First-principles data

* ZrHf2O in Cc, +1% biaxial strain in (001), no Poisson relaxation: hybrid DFT (HSE06) theoretical band gap 0.00 eV
* C2Cl6Zn in P2_1/c, at 2 gigapascals: OFR2 theoretical band gap 3.33 eV
* Hg4Mg3Se2Te5 in R3m, same cell size and shape as Cd3Hg4Se2Te5: hybrid DFT (HSE06) theoretical band gap 0.48 eV
* PbI4 (lead tetraiodide) in I-42m: N12-SX theoretical band gap 1.23 eV